Simulation summary

Formula & Symmetry & Case & experiment & Theory & Remark & Result \\
\hline
chalcopyrite AgGaS2 & I-42d & +0.8% biaxial strain in the (100) plane & - & GGA-PBEsol & - & hole conductivity effective mass (directional harmonic mean) 0.355 m₀; strain energy 0.501 meV per atom; half-trace of the in-plane stress tensor (compression negative) 0.518 GPa \\
CaZrP2O8 & C2/m & - & - & HSE & doubtful & hole conductivity effective mass (directional harmonic mean) 4.942 m₀ \\
trilithium niobate (Li3NbO4) & I-42m & same cell size and shape as Li3VO4 & - & r²SCAN & doubtful & hole conductivity effective mass (directional harmonic mean) 2.536 m₀ \\
Mg2Al2Se5 & P-3m1 & under 3 GPa pressure & - & rev-vdW-DF2 & - & hole conductivity effective mass (directional harmonic mean) 0.595 m₀ \\
ordered In0.8Al0.2P0.8As0.2 & R3m & ε_biax = +1% in the (11-20) plane & - & GGA-PBEsol & - & hole conductivity effective mass (directional harmonic mean) 0.114 m₀; strain energy 2.002 meV per atom; half-trace of the in-plane stress tensor (compression negative) 1.298 GPa \\
Sc2S2Te & I4/mmm & - & - & r²SCAN & - & hole conductivity effective mass (directional harmonic mean) 0.421 m₀ \\
carbon dioxide (CO2) & P4_2/mnm & - & - & rev-vdW-DF2 & doubtful & hole conductivity effective mass (directional harmonic mean) 3.361 m₀ \\
lutetium oxide bromide (LuOBr) & Pmmn & - & - & r²SCAN+D3(BJ) & doubtful & hole conductivity effective mass (directional harmonic mean) 1.686 m₀ \\
Sc3Al3WO12 & R3 & - & - & GGA-PBEsol & - & hole conductivity effective mass (directional harmonic mean) 5.891 m₀ \\
Na2MnS2 & Ibam & - & - & GGA-PBEsol & not the ground state & hole conductivity effective mass (directional harmonic mean) 0.688 m₀; isotropic shear modulus μ (Hill approximation) 13.59 GPa; E_Hill 35.89 GPa; largest local spin magnetic moment μ_spin 4.106 μ_B; Poisson's ratio (Hill) 0.321; longitudinal sound speed in the polycrystalline material 4.483 km s⁻¹ \\
C6H6N4O2 & P-1 & ε_biax = -1% in the (100) plane & - & HSE06+D3(BJ) & doubtful & hole conductivity effective mass (directional harmonic mean) 4.672 m₀ \\
Mo3S5Se & R3 & - & - & rMS-RPBEl & doubtful & hole conductivity effective mass (directional harmonic mean) 0.605 m₀ \\
Ca2CPNIBr & Pm & - & - & GGA-PBEsol & - & hole conductivity effective mass (directional harmonic mean) 1.496 m₀ \\
CaPb2Hf3O9 & Cmmm & - & - & r²SCAN & doubtful & hole conductivity effective mass (directional harmonic mean) 1.647 m₀ \\
rhombohedral lanthanum aluminium oxide & R-3c & [0001], [11-20] shear strain component = +4.5% & - & GGA-PBEsol & - & hole conductivity effective mass (directional harmonic mean) 1.375 m₀; median energy of optical transitions 8.855 eV; strain energy 6.413 meV per atom; shear stress 4.581 GPa \\
C15H10O2 & P-1 & - & - & r²SCAN+D3(BJ) & doubtful: the cell isn't fully relaxed & hole conductivity effective mass (directional harmonic mean) 2.321 m₀ \\
TiPt2S3Se3 & R3 & - & - & GGA-PBEsol & doubtful & hole conductivity effective mass (directional harmonic mean) 1.066 m₀ \\
Li9BiSb2 & Immm & ε_biax = -1.5% in the (001) plane & - & DFT-LDA & - & hole conductivity effective mass (directional harmonic mean) 0.255 m₀ \\
MgAl2SiO6 & R3 & - & - & GGA-PBEsol & doubtful & hole conductivity effective mass (directional harmonic mean) 2.570 m₀ \\
PbNi2Br6 & P-31m & - & - & DFT-LDA & doubtful: the gap is so narrow that the bands may be inverted & hole conductivity effective mass (directional harmonic mean) 1.416 m₀ \\
BScN2 & P-3m1 & - & - & HLE16 & - & hole conductivity effective mass (directional harmonic mean) 0.828 m₀ \\
zinc monosulfide (ZnS) & P6_3mc & uniaxially strained by +2.25% along [1-100] & unstrained ZnS (phase not stated): hole mass = 0.57 m_e (weighted average) & r²SCAN & - & hole conductivity effective mass (directional harmonic mean) 0.553 m₀; strain energy 3.088 meV per atom; uniaxial stress σ (positive in tension) 2.314 GPa \\
Cs2HgS2 & C2/m & - & - & mTASK & - & hole conductivity effective mass (directional harmonic mean) 1.295 m₀ \\
Rb2PdH6 & Fm-3m & ε_biax = -1% in the (001) plane & - & r²SCAN & doubtful & hole conductivity effective mass (directional harmonic mean) 3.420 m₀ \\